DFT results

According to WC, a neutral Ge vacancy (VGe) in ordered Ge0.5Si2.5C (Amm2) (periodic cell with 32 atoms) (remark: doubtful: the average over energy may be far from the value at the Fermi level itself, and can even change the other way) has a density of states N(E) averaged over approximately EF ± 0.4 eV of 0.172 states/eV per atom.
At the LDA level, TiSi (Cmmm) shows a density of states N(E) averaged over approximately EF ± 0.4 eV of 0.626 states/eV per atom.
At the r2SCAN level, C1 Si5 Sn2 (P-42m) shows a density of states N(E) averaged over approximately EF ± 0.4 eV of 0.220 states/eV per atom and a largest normal-mode wavenumber at the simulation cell's Brillouin-zone center of 540.2 cm-1.
At the GFN1-xTB (tight binding) level, neutral antisite Se on the S sublattice (SeS) in Mo1 S2 Se2 Ti1 (P-6m2) (periodic cell with 24 atoms) shows a density of states N(E) averaged over approximately EF ± 0.4 eV of 0.670 states/eV per atom.
According to r2SCAN+rVV10, ordered PtSe1.5Te0.5 (P3m1) has a density of states N(E) averaged over approximately EF ± 0.4 eV of 0.288 states/eV per atom.
At the PBEsol level, neutral antisite Al on the Mo sublattice (AlMo) (next to 12 Al) in Mo2CuAl5 intermetallic (P4/mmm) (periodic cell with 32 atoms) shows a density of states N(E) averaged over approximately EF ± 0.4 eV of 0.302 states/eV per atom.
At the r2SCAN level, Pd substituting for Ru in BiRuO3 (R3c) (25% Pd) shows a density of states N(E) averaged over approximately EF ± 0.4 eV of 0.500 states/eV per atom.
At the PBEsol level, InTe (Fm-3m) shows a density of states N(E) averaged over approximately EF ± 0.4 eV of 0.424 states/eV per atom.
According to PBE, Cu3PtAl12 intermetallic (Im-3m) has a density of states N(E) averaged over approximately EF ± 0.4 eV of 0.344 states/eV per atom and an alloy formation enthalpy from the Pm-3m parent compounds CuAl3 and PtAl3 of -5.227 meV per atom.
At the PBEsol level, a neutral Mo vacancy (VMo) in A15 Mo3Al (periodic cell with 32 atoms) shows a density of states N(E) averaged over approximately EF ± 0.4 eV of 0.554 states/eV per atom.
According to PBE, a neutral Ni vacancy (VNi) in palladium nickel silicide PdNiSi4 (R-3m) (periodic cell with 24 atoms) has a density of states N(E) averaged over approximately EF ± 0.4 eV of 0.321 states/eV per atom.
According to PBEsol, neutral antisite Sb on the Al sublattice (SbAl) in Al2 B1 In1 Sb4 (Pmm2) (periodic cell with 32 atoms) has a density of states N(E) averaged over approximately EF ± 0.4 eV of 0.156 states/eV per atom.
According to r2SCAN, Sn4Si4C5Ge3 (Pm) has a density of states N(E) averaged over approximately EF ± 0.4 eV of 0.119 states/eV per atom.
According to PBE, the cobalt zinc oxide CoZn3O4 (Pm) (remark: doubtful) has a density of states N(E) averaged over approximately EF ± 0.4 eV of 0.125 states/eV per atom.
At the PBE level, NaScBi2Sb2 (Amm2) shows a density of states N(E) averaged over approximately EF ± 0.4 eV of 0.435 states/eV per atom.
According to PBEsol, a neutral Al vacancy (VAl) (site 1 of 4) in Al4 N2 P1 Sb1 (Pm) (periodic cell with 32 atoms) has a density of states N(E) averaged over approximately EF ± 0.4 eV of 0.158 states/eV per atom.
At the r2SCAN level, Cd replacing Mg (CdMg) in S phase (MgCuAl2) (site fraction 1/12) shows a density of states N(E) averaged over approximately EF ± 0.4 eV of 0.249 states/eV per atom.
At the PBEsol level, ordered Zr0.5Ti0.5Si (Pm) (remark: doubtful: the average over energy may be far from the value at the Fermi level itself, and can even change the other way) shows a density of states N(E) averaged over approximately EF ± 0.4 eV of 0.367 states/eV per atom.
At the PBE+D3(BJ) level, P replacing S (PS) (site 3 of 4) in niobium tungsten sulfide NbW3S8 (Pmm2) (site fraction 1/16) (remark: doubtful) shows a density of states N(E) averaged over approximately EF ± 0.4 eV of 0.335 states/eV per atom.
According to LDA, Sb replacing As (SbAs) (9-fold site) in copper manganese nickel arsenide Cu2MnNiAs2 (P2_1/m) (25% Sb doping) has a density of states N(E) averaged over approximately EF ± 0.4 eV of 0.569 states/eV per atom, a degree of spin polarisation around EF of -11.70 %, a M_tot per cell of 6.639 Bohr magnetons and a largest local spin magnetic moment μ_spin of 3.198 Bohr magnetons.
At the r2SCAN level, the strontium niobium titanium oxide Sr2NbTiO6 (P4/mmm) shows a density of states N(E) averaged over approximately EF ± 0.4 eV of 0.209 states/eV per atom.
At the WC level, Al replacing Sn (AlSn) (site 1 of 3) in ordered Sn0.375Si0.625 (R3m) (site fraction 1/12) shows a density of states N(E) averaged over approximately EF ± 0.4 eV of 0.114 states/eV per atom.
According to r2SCAN, In replacing Cd (InCd) (next to 6 S) in ordered CdS0.75Te0.25 (R-3m) (site fraction 1/16) has a density of states N(E) averaged over approximately EF ± 0.4 eV of 0.102 states/eV per atom.
At the revPBE level, Au substituting for Pd in Pd2Al3 (C2/m) (under -1.5% of biaxial strain in the (11-20) plane, 1 in 12) shows a density of states N(E) averaged over approximately EF ± 0.4 eV of 0.239 states/eV per atom.